Calculated properties

[r2SCAN+rVV10] ScAlN2 in R-3m: formation energy = -1.80 eV/atom
[DFT (r2SCAN)] YRu3B2 in P6/mmm, no spin: formation energy = -0.51 eV/atom
[DFT (r2SCAN)] monoclinic AgMnSe2O6 in P21/c, No. 14: formation energy = -1.04 eV/atom
[DFT (r2SCAN)] orthorhombic LiBF4 in Cmcm, No. 63: formation energy = -3.17 eV/atom [experimental value: LiBF4 (orthorhombic): formation enthalpy -1876 kJ/mol (298.15 K)]
[PBE0] β-ScO2H: formation energy = -2.73 eV/atom [experimental value: ScO2H (orthorhombic): formation enthalpy -1093.3 kJ/mol (298 K)]
[DFT (PBEsol)] MgFeSn4 in I422: formation energy = 0.04 eV/atom
[DFT (r2SCAN)] rhombohedral AlZnMn4Mo2 in R-3m, No. 166: formation energy = -0.05 eV/atom
[DFT (r2SCAN)] orthorhombic TiMgSrO4 in Aem2, No. 39: formation energy = -3.25 eV/atom
[DFT (r2SCAN)] BaReN2 in I-42d: formation energy = -0.45 eV/atom
[DFT (r2SCAN)] orthorhombic Hg2Cu4Na2S5 in Fmm2, No. 42: formation energy = -0.45 eV/atom
[DFT (r2SCAN)] orthorhombic RuUSi in Pnma, No. 62: formation energy = -0.67 eV/atom
[DFT (r2SCAN)] monoclinic V2PdHgS4 in C2/m, No. 12: formation energy = -0.77 eV/atom
[DFT (r2SCAN)] orthorhombic Al2NiY in Cmcm, No. 63: formation energy = -0.68 eV/atom
[r2SCAN+U+rVV10] orthorhombic MoCrBr2Cl4 in Fdd2, No. 43: formation energy = -1.22 eV/atom
[DFT (PBE)] CsTbS2 in R-3m: formation energy = -1.85 eV/atom
[r2SCAN+rVV10] PaOF3 in R32: formation energy = -3.85 eV/atom
[DFT (PBE)] trigonal Mn2Ge in P-3m1, No. 164: formation energy = -0.04 eV/atom
[DFT (r2SCAN)] cubic PtTiSi in F-43m, No. 216: formation energy = -1.06 eV/atom
[r2SCAN+rVV10] trigonal PbB2O3F2 in P-3, No. 147: formation energy = -2.55 eV/atom
[DFT (r2SCAN)] monoclinic BiSn3TlSr3 in Pm, No. 6: formation energy = -0.60 eV/atom
[r2SCAN+U] Ag3NiF6 in P21/c: formation energy = -1.56 eV/atom
[r2SCAN+rVV10] tetragonal FeCsBr4 in I41/a, No. 88: formation energy = -1.19 eV/atom
[DFT (r2SCAN)] triclinic CoCuCs3O5 in P1, No. 1: formation energy = -1.30 eV/atom
[DFT (r2SCAN)] rhombohedral RhF6 in R-3, No. 148: formation energy = -1.43 eV/atom